Compound	Space group	Theory	Result
Ti4Ni5Cu	P4/mmm	r2SCAN meta-GGA	electric field gradient (EFG) V_zz at copper nuclei 4.88 ×10²¹ V/m²; η of the EFG at Cu 0.00; magnitude of C_Q(Cu) 26.0 MHz; maximum copper nuclear quadrupole resonance (NQR) frequency 13.0 MHz
Ca2IrSn8	P4/mmm	r2SCAN meta-GGA	electric field gradient (EFG) V_zz at calcium nuclei 0.66 ×10²¹ V/m²; η of the EFG at Ca 0.00; magnitude of C_Q(Ca) 0.650 MHz; maximum calcium nuclear quadrupole resonance (NQR) frequency 0.139 MHz